DFT results

Task: estimate the r2SCAN meta-GGA result for an O atom (bonded to 1 In, 1 Ga and 2 Zn; 3.28 Å from the defect) at an O vacancy (charge 0; the missing O was bonded to 1 In, 1 Ga and 1 Zn; nearest metals Ga at 1.4 Å, Zn at 1.5 Å, In at 2.8 Å, Ga at 3.3 Å and Zn at 3.5 Å) in amorphous In-Ga-Zn oxide (In:Ga:Zn = 1:1:4) (remark: such values missed their lab check; a learned potential made the glass).
Answer: quadrupole coupling C_Q of ¹⁷O -3.55 MHz and field-gradient asymmetry η 0.32

Q: What does r2SCAN+rVV10 give for H2O2 on hydroxylated bixbyite Y2O3(111) with 3.1 bridging OH per nm² (associative (non-dissociative) adsorption at 0.52 nm⁻²) (remark: at best metastable, as a reacted form is lower in r2SCAN+rVV10; a bond of the surface opens)?
A: The deformation energy of the surface is 0.25 eV, the deformation energy of the adsorbate is 0.16 eV, the interaction energy of the deformed adsorbate and surface is -1.91 eV, the nonlocal dispersion term of the adsorption energy is -0.16 eV, the zero-point energy change on adsorption is 0.05 eV and the highest harmonic wavenumber of the adsorbate is 2819 cm-1.

Q: What does RPBE//rev-vdW-DF2 give for BH2Cl(a) → BH2(a) + Cl(a) on the Ir(111) facet (remark: not checked against measurements)?
A: The reaction energy (each species adsorbed separately) is 0.00 eV.

Q: What does ωB97M-V/SMD//B3LYP-D4 give for NH3-mediated Si–O bond scission in the SiO2 model cluster SiF3-OSi(OH)3 in water (3 additional explicit water molecules, 1 M etchant, associative mechanism) (remark: this method missed its lab check)?
A: The electronic energy of the third intermediate relative to the separated reactants (adduct) is -76.8 kJ/mol, the electronic energy of the fourth transition state relative to the separated reactants (H transfer) is -76.4 kJ/mol, the electronic energy of the fourth intermediate relative to the separated reactants (adduct) is -79.2 kJ/mol, the electronic energy of the fifth transition state relative to the separated reactants (Si-O breaks) is -71.5 kJ/mol and the electronic energy of the product complex relative to the separated reactants is -82.1 kJ/mol.

Q: What does LAK + Boltzmann transport with a constant mean free path give for Lu8 Te1 in #189 (crystal structure from r2SCAN) (remark: not checked against measurements)?
A: The transverse orbital magnetoresistance Δρ/ρ (averaged over three axes, with field times mean free path at 100 T nm) is 2.1 %, the transverse orbital magnetoresistance Δρ/ρ (averaged over three axes, with field times mean free path at 1000 T nm) is 68 %, the longitudinal orbital magnetoresistance Δρ/ρ (averaged over three axes, with field times mean free path at 100 T nm) is 0.94 % and the longitudinal orbital magnetoresistance Δρ/ρ (averaged over three axes, with field times mean free path at 1000 T nm) is 24 %.

Task: estimate the DFT (PBEsol) result for La2 Sn5 in #65 (crystal structure from r2SCAN, cell edges a, c, b in order of increasing length).
Answer: ballistic conductance per area (across the (111) plane) 0.314 ×10¹⁵ S/m²

Task: estimate the HSE06 hybrid DFT result for wz-AlN:B,Y with 8.33% B and 8.33% Y as percentages of all cation sites (unstressed, disorder represented by a single Al40B4Y4N48 quasirandom cell) (remark: this method missed its lab check).
Answer: calculated band gap (counting any defect levels) 4.74 eV

Q: What does HSE06 on r2SCAN+rVV10 geometries give for Ti:HfO2 in the antipolar Pbca phase, 18.8 cation% Ti (unstressed, disorder represented by a single Hf26Ti6O64 quasirandom cell) (remark: not checked against measurements)?
A: The energy relative to the polar Pca21 phase is 0.2 meV per formula unit.

Task: estimate the PBEsol + Boltzmann transport with a constant mean free path result for Ge1 Lu1 Pd2 in #62 (r2SCAN-optimized geometry, lattice parameters a > b > c) (remark: not checked against measurements).
Answer: transverse orbital magnetoresistance Δρ/ρ (averaged over three axes, with field times mean free path at 100 T nm) 2.7 %, transverse orbital magnetoresistance Δρ/ρ (averaged over three axes, with field times mean free path at 1000 T nm) 68 %, longitudinal orbital magnetoresistance Δρ/ρ (averaged over three axes, with field times mean free path at 100 T nm) 1.3 % and longitudinal orbital magnetoresistance Δρ/ρ (averaged over three axes, with field times mean free path at 1000 T nm) 22 %

Task: estimate the HSE06-D3//r2SCAN+rVV10 result for SiMe3F adsorbed on bare Si(100), with buckled dimers (p(2×2)) (coverage 0.85 per nm², reacted: split into SiC3H9 (on Si) and F (on Si), 1 Si-F bond opened) (remark: the same calculation in r2SCAN+rVV10 missed its lab check; other products may be lower).
Answer: reactive adsorption energy from the gas (negative if exothermic) -2.22 eV

Q: What does PBE0-D3(BJ)/SMD//B3LYP-D4 with 12 explicit outer waters give for the inner-sphere complexation of [Ni(H2O)6]²⁺ with I⁻ in water to give [NiI(H2O)5]⁺ and H2O (remark: the same calculation in ωB97M-V/SMD missed its lab check; the method's mean absolute error on like measurements is 2.2 log units)?
A: The log10 of the binding constant at 25 °C is -0.9.

Q: What does r2SCAN meta-GGA give for vacancy-mediated sodium diffusion in tungsten silicide in #139 (substitutional on the Si site, paired with V_Si)?
A: The Bader charge of Na (in the lowest state) is 0.74 e, the magnetic moment of Na (in the lowest state) is 0.0 μB, the relaxation volume (in the lowest state) is 4.5 Å³, the shortest Na-Si distance (in the lowest state) is 2.58 Å and the shortest Na-W distance (in the lowest state) is 2.62 Å.

Task: estimate the DFT (PBEsol) result for substitutional Ir on the Cu site at the 1/2⟨110⟩ edge dislocation in copper in #225 (b = 1/2⟨110⟩, ξ ∥ ⟨112⟩, (111) glide plane, defect repeated periodically every 8.7 Å along the line).
Answer: distance from Ir to its nearest atom (at the core) 2.49 Å, Löwdin charge of Ir (at the core) -0.46 e, distance of its best site from the core's centre 4.3 Å and excess Voronoi volume of its best site in the clean core 5.9 %

Q: What does r2SCAN on PBEsol geometries give for randomly located silicon vacancy defects (V_Si) in tantalum disilicide in #180 (c = 5.8/100 per lattice site, or 9% relative to Si sites only)?
A: The rough share of the projected density of states at the Fermi level (on Ta) is 84 % and the rough share of the projected density of states at the Fermi level (on Si) is 16 %.

Q: What does r2SCAN+rVV10 give for tetragonal (P42/nmc) HfO2 with Y on 12.5% of the cation sites and compensating vacancies on 3.12% of the O sites (clamped to the polar phase's (111) plane at 0% biaxial strain, in its own lowest orientation, one quasi-random Hf28Y4O62 cell) (remark: this method missed its lab check; the tetragonal cell is distorted, and is tetragonal only on average)?
A: The mean static permittivity (at fixed strain) is 30.9, the static permittivity normal to the film (at fixed strain, with its fourfold axis at about 55° to the film's normal) is 26.4, the lowest principal static permittivity (at fixed strain) is 26.2, the middle principal static permittivity (at fixed strain) is 28.9 and the highest principal static permittivity (at fixed strain) is 37.5.

Task: estimate the scalar-relativistic LDA result for an isolated pair of neutral Xe and Hf atoms (lowest electronic state found, relative to the separate atoms) (remark: not checked against measurements).
Answer: interaction energy (0.9 Å apart) 468.3 eV, interaction energy (1 Å apart) 302.3 eV and interaction energy (1.1 Å apart) 199.5 eV

Task: estimate the r2SCAN meta-GGA result for the Σ25 (710)[001] symmetric tilt grain boundary in rock-salt TiN.
Answer: shortest N-N distance 2.84 Å, shortest N-Ti distance 1.92 Å and shortest Ti-Ti distance 2.80 Å

Q: What does PBEsol ΔSCF on r2SCAN+rVV10 geometries give for a C atom (bonded to H, 2 C and Mg; one of 5 alike) of intact adsorbed MgCp2 on hydroxylated alpha-phase Al2O3 (0001) with 15.3 × 10¹⁴ bridging OH groups per cm² (adsorption density 0.73 nm⁻²) (remark: not checked against measurements; partly dissociated, with a bond stretched by over 18%)?
A: The core-level C 1s binding-energy shift (relative to C bonded to H, 2 C and Mg in gaseous MgCp2) is -2.17 eV.

Task: estimate the DFT (PBEsol) result for Mo self-diffusion along the coincidence interface of Mo(110) with TiN(001) (matched at 12:10 surface cells, rotated by 26.2°, TiN strained by -1.9% and -4.1%) (remark: the same calculation in r2SCAN missed its lab check; an idealized interface).
Answer: formation energy of the Mo vacancy 1.68 eV and formation energy of the Mo self-interstitial 1.14 eV

Q: What does harmonic transition-state theory on rev-vdW-DF2 give for the reaction cyclo[C(C)CCHCHCH]* → cyclo[CCCHCHCH]* + C* on Al/Ni-terminated NiAl(110) (remark: this method missed its lab check on barriers)?
A: The log10 of the forward rate constant in s⁻¹ (200 °C) is 3.4, the log10 of the forward rate constant in s⁻¹ (300 °C) is 5.1, the log10 of the forward rate constant in s⁻¹ (400 °C) is 6.3 and the log10 of the backward rate constant in s⁻¹ (300 °C, per site at unit coverages) is 6.4.

Q: What does optB88-vdW//rev-vdW-DF2 give for the reaction OH* → H* + O* on Ni-terminated δ-Ni2Si(100) (axes b < a < c) (remark: not checked against measurements)?
A: The reaction energy (each species adsorbed separately) is 0.13 eV.

Task: estimate the ωB97M-V//ωB97X-D3(BJ) result for the gas-phase dissociative ionization e⁻ + Hf(MeCp)(NMe2)3 → Hf(MeCp)(NMe2)2 + NMe2⁺ + 2 e⁻ (remark: not checked against measurements; a ground state's spin is unsure; the ion is taken intact, though it has a lower isomer).
Answer: thermochemical threshold energy at 0 K 12.75 eV

Task: estimate the r2SCAN meta-GGA result for a freestanding 0.79-nm-diameter nanowire oriented along the [0001] direction of dipalladium silicide in #189 (12 atoms per unit cell, composition Pd8Si4).
Answer: mean change in bond length on relaxing from the ideal cut -2.0 % and largest distance between nuclei across the wire 6.4 Å

Q: What does RPBE give for coherently strained Zn on Pd(110) (remark: the same calculation in r2SCAN+rVV10 missed its lab check on wetting; the program warned about an electronic state; the slab's magnetism may be an artefact)?
A: The energy per atom to add monolayer 1 from the unstrained bulk metal (negative if it wets) is -1.32 eV, the energy per atom to add monolayer 3 from the unstrained bulk metal is -0.15 eV, the change in surface energy from the first monolayer, against the bulk metal is -1.89 J/m², the binding energy per atom of the first monolayer against free atoms (positive if bound) is 2.06 eV and the energy per atom to bury the first monolayer under the substrate's top layer is 0.05 eV.